First-principles data

## V5Al [Cmmm, #65]
r2SCAN meta-GGA results
min. optical phonon freq. at Γ (imag. as negative): 151.1 cm^-1

## Rb2BiOF5 [I4mm]
HSE06 hybrid DFT results
min. optical phonon freq. at Γ (imag. as negative): -30.26 cm^-1

## VMo2SiC4 [P3m1, #156]
DFT (PBEsol) results
min. optical phonon freq. at Γ (imag. as negative): 113.9 cm^-1
300 K lattice-scattering resistivity in the basal plane: 62.48 uOhm cm
c-axis resistivity due to electron-phonon scattering at 300 K: 357.1 uOhm cm
e-ph coupling constant: 0.746
electronic MFP λe (T = 300 K): 3.058 nm

## C11b molybdenum digermanide, +1.5% shear deformation between [001] and [100]
DFT (PBEsol) results
min. optical phonon freq. at Γ (imag. as negative): 191.3 cm^-1

## NbWRu6Si4 [I4/mmm], at 6 GPa
HSE06 hybrid DFT results
min. optical phonon freq. at Γ (imag. as negative): -26.16 cm^-1

## SrCaZn [P4/nmm, #129]
HSE06 hybrid DFT results
min. optical phonon freq. at Γ (imag. as negative): 63.23 cm^-1

## Na2PbBr4 [Cmmm]
DFT (PBEsol) results
min. optical phonon freq. at Γ (imag. as negative): 35.67 cm^-1
mean electronic dielectric constant ε∞: 3.625
long-wavelength index of refraction (isotropic average): 1.904

## NbMoRuC [P-6m2]
PET-OMAD-S (machine-learned potential) results
min. optical phonon freq. at Γ (imag. as negative): 54.54 cm^-1

## WRu3 [Pm-3m, #221]
HSE03 results
min. optical phonon freq. at Γ (imag. as negative): 100.7 cm^-1

## BaRh2Sn [R-3m, #166], uniaxial strain ∥ [0001]: +1.5%
HSE06 hybrid DFT results
min. optical phonon freq. at Γ (imag. as negative): 55.53 cm^-1

## As3BN4 [P-43m]
rev-vdW-DF2 results
min. optical phonon freq. at Γ (imag. as negative): -184.5 cm^-1

## AgInAt4 [I-4, #82], -0.8% (001) biaxial strain
DFT (PBEsol) results
min. optical phonon freq. at Γ (imag. as negative): 19.66 cm^-1